Computed values

formula; symmetry; method; remark; ΔH_mix relative to HfZr4N5 (Immm) and HfTi4N5 (Immm) [meV/atom]
ordered Hf0.2Zr0.2Ti0.6N; Imm2; r2SCAN+rVV10; doubtful: it includes the strain energy of another functional's geometry; 29.84